tungsten sulfoselenide (WSeS) in C2/m, No. 12, 2D sheet, N = 4 layers by HSE06@PBE => EA 3.52 eV
WMoS2Se2 in P3m1, neutral Mo-on-Se antisite (next to 3 Mo), under -1.5% of biaxial strain in the (0001) plane, 24-atom cell, from the pure elements by PBE (remark: doubtful: it includes the strain energy of another functional's geometry) => formation energy 4.27 eV
LaYSb2 in R-3m by MACE-MPA-0 (machine-learned potential) => lowest ω_opt(Γ) (< 0 if imaginary) 101.2 cm⁻¹
CdSe, (10-10) film, about 15 Å thick, with Te for the outermost Se by PBEsol => valence band maximum below the vacuum level 5.10 eV